DFT results

| Crystal | Space group | System | Method | Remark | Result |
|---|---|---|---|---|---|
| fluorinated anatase TiO2(101), with 5.2 terminal F and 5.2 bridging F per nm² | - | Cl atom (in Cl2MoO2; bonded to Mo; one of 2 alike) of reacted MoO2Cl2 (turned into Cl2FMoO2 (with F from the slab, on F and Ti)), coverage 0.86 per nm² | PBEsol ΔSCF on r²SCAN+rVV10 geometries | not checked against measurements; other products may be lower | Cl 2p3/2 XPS chemical shift referenced to the Cl atom bonded to Mo in the free MoO$_2$Cl$_2$ molecule -1.19 eV |
| SiC | F$\bar{4}$3m | Sn substituting for Si at the C core of a 90° Shockley partial, Burgers vector 1/6⟨112⟩, line along ⟨110⟩, glide plane (111), core structure: glide set, with the double-period reconstruction, one defect per 12.3 Å of line | HSE06 on r²SCAN geometries | not checked against measurements | most stable charge state at the dislocation core with the Fermi level at mid-gap 0.00 e; lowest-formation-energy charge state in the bulk crystal, E$_F$ at midgap 0.00 e |
| Si(100)-(2×1):H (one H per dimer atom) | - | reaction Si-H* + Si3H8 → Si-SiH2(SiH3)* + SiH4 (ligand exchange on a hydrogen-ended surface), 1.18 nm² supercell | HSE06-D3(BJ)//r²SCAN+rVV10 | its k-points omit Γ, so the gap may be too wide | calculated band gap of the thin slab before the reaction step (surface states included) 2.12 eV; highest occupied level of the slab relative to the vacuum level before the reaction -5.50 eV; slab LUMO energy relative to vacuum before the reaction step -3.38 eV; calculated E$_{gap}$ (thin slab, incl. surface states, TS) 2.10 eV; calculated post-reaction bandgap of the thin slab with surface states included and any volatile product desorbed 2.12 eV; E$_{HOMO}$ (slab, vs. vacuum, after reaction, any gas product removed) -5.49 eV |
| amorphous In-Ga oxide (In:Ga = 2:1) | - | O atom (bonded to 1 In and 2 Ga; 3.25 Å from the defect) at interstitial H (charge +1; as a hydroxyl; nearest metals Ga at 2.4 Å, In at 2.6 Å, Ga at 2.7 Å, In at 2.7 Å and Ga at 2.8 Å) | LAK on r²SCAN geometries | such values missed their lab check; a learned potential made the glass | C_Q (e²qQ/h) of ¹⁷O 4.96 MHz |
| monoclinic HfO$_2$ | P2$_1$/c | W$_{Hf}$-Sr$_{Hf}$, charge 0, atom: Sr with 7 O at 2.27 to 2.49 Å, part of the defect | r²SCAN ΔSCF | such values missed their lab check, which had only other elements | Sr 3d core-level shift with respect to Sr_Hf in the -2 charge state 0.64 eV; Sr 3d initial-state CLS vs. Sr_Hf (q = -2) 0.64 eV; final-state component of the Sr 3d CLS (vs. Sr_Hf with q = -2) 0.00 eV |
| reaction SiH2I2* → SiHI2* + H* on Si-terminated C54-TiSi2(111) precovered with 3.9 (Cp) per nm² | - | surface cell area 1.82 nm² | harmonic transition-state theory on r²SCAN+rVV10//rev-vdW-DF2 | the same calculation in rev-vdW-DF2 missed its lab check on clean surfaces' barriers; an adsorbed state may be short-lived; it may split as it lands; the layer has a lower arrangement that the search missed; the layer rearranges into a higher form than its reference, and a lower one may exist; only an estimate, as no saddle converged | log10 of the forward rate constant in s⁻¹ at 200 °C 0.3; log10 of the forward rate constant in s⁻¹ at 300 °C 2.4; log10 of the forward rate constant in s⁻¹ at 400 °C 3.8 |
| otherwise clean Ge(001)-2×1 in which one Ga atom replaces the first atom's dimer partner | - | reaction Cl* + H* → HCl(g) (recombinative desorption) at neighbouring atoms of two dimers in one row (Ge-Cl and Ge-H), 2.56 nm² surface cell | r²SCAN+rVV10 | this method missed its lab check on barriers; the saddle may be that of another motion | activation energy E$_a$ 1.89 eV; reverse barrier from the adsorbed products 0.09 eV |
| hexagonal La$_2$O$_3$ | - | point defect Cr$_{La}$, spin magnetic moments of 0 and 1 μB in charge states +3 and +2, respectively | HSE | such energies were too low in their lab check | vertical emission energy for radiative electron capture at charge state +3 3.10 eV |
| BaF$_2$ | Fm$\bar{3}$m | CaF2-type, under pure shear stress on (111) along [11$\bar{2}$] | r²SCAN | not checked against measurements; in r2SCAN an instability sets in before the peak; the crystal gives way abruptly | engineering shear strain at peak shear stress 35 % |
| a-SiO$_2$-coated a-InGaZnO$_4$ (model structure 2) | - | In atom (bonded to 4 O at 2.10 to 2.12 Å and 1 N at 2.13 Å; bonded to the added N; 0.1 Å into the amorphous InGaZnO4 from the interface) at an O vacancy with added N (charge -1; 1.7 Å into the amorphous SiO2 from the interface) in a stack | r²SCAN ΔSCF on HSE06 geometries | atoms' shifts narrowly missed their lab check; one small model of the interface | ΔE$_B$(In 3d) relative to the same atom in the defect-free system -0.40 eV |
| C | Fd-3m | Sc on C's site, charge 0, spin 1/2, about Cs symmetry, nucleus: C with 4 C at 1.52 to 1.54 Å, 3.63 Å from the atom with the most spin, mean of 2 alike | HSE | - | smallest-magnitude principal value of the ¹³C hyperfine tensor 5.86 MHz; A(¹³C) principal value (second largest in magnitude) 6.06 MHz; largest-magnitude principal value of the ¹³C hyperfine tensor 9.53 MHz; core-polarization contribution to the ¹³C isotropic hyperfine coupling constant -0.88 MHz |
| RhSi | Pnma | dissolved Mo, rich limits set by the pure elements or spontaneous vacancies, ignoring other compounds | PBEsol on r²SCAN geometries | not checked against measurements | Q$_{int}$ (equilibrium, Rh-rich, from the most stable site) 3.29 eV; Q$_{int}$ (equilibrium, Si-rich, from the most stable site) 5.06 eV |
| Al(CH3CH(CH2)CH3)3 adsorbed on Al-terminated RuAl(100) precovered with 2.5 (Cp) per nm² | - | surface cell area 1.61 nm² | RPBE//rev-vdW-DF2 | the same calculation in rev-vdW-DF2 missed its lab check on clean surfaces | binding energy to the surface (negative if bound) 0.64 eV |
| non-crystalline SiO$_2$ bearing 4.1 fluorine atoms per nm² | - | etch step (*O)SiF3 + *Si-F → *O-*Si + SiF4(g) (SiF4 leaving, with a neighbour's F; once the site has reacted with 2 HF), initial d(Si-F) = 1.56, 1.57, 1.57 Å and d(Si-O) = 1.60 Å at the reacting Si, 1.60 Å bond broken, cell area 1.45 nm² | HSE06-D3(BJ)//r²SCAN+rVV10 | r2SCAN+rVV10 missed its lab check on barriers; one patch of a glass that a learned potential made; one site of one small amorphous model; the surface is metastable, as it has a lower form | reaction barrier 3.54 eV; reverse barrier from the adsorbed products 1.36 eV |
| ZnInGaO$_4$ | R3m | point defect Si$_{In}$, ordered host, 1×10²⁰ defects per cm³ in charge state +1, at 300 K, within the RTA, excluding free-carrier scattering | HSE06 (partly with r²SCAN force constants) + T-matrix and Boltzmann transport | the same calculation in r2SCAN missed its lab check on dopants that give free carriers; the defect's scattering is probably a little low; the real, disordered material conducts heat much less well | phonon mean free path at 50% cumulative thermal conductivity 180 nm |
| tetragonal GeO$_2$ | - | vanadium atom occupying a germanium lattice site, global-minimum configuration found for each charge state | HSE | the supercell may bias an open shell's anisotropy; not checked against measurements | lowest principal value of the force dipole tensor at defect charge q = -1, Fermi level at the top of the valence band (positive when it dilates the crystal) 3.5 eV; median eigenvalue of P$_{ij}$ for q = -1 and E$_F$ = E$_v$ (positive = lattice expansion) 8.3 eV; largest elastic dipole eigenvalue at charge -1, Fermi energy at the valence-band maximum (positive if the lattice expands) 10.3 eV |